Computed values

* gas-phase ion-pair formation e⁻ + SiF2(OiPr) → SiF(OiPr)⁺ + F⁻ + e⁻: ωB97M-V//ωB97X-D3(BJ) (remark: not checked against measurements) thermochemical threshold at 0 K 10.22 eV
* process WCl2(g) + e⁻ → WCl(g) + Cl⁺(g) + 2e⁻: r2SCAN-D4//ωB97X-D3(BJ) (remark: not checked against measurements; a ground state's spin is unsure) thermochemical threshold at 0 K 17.58 eV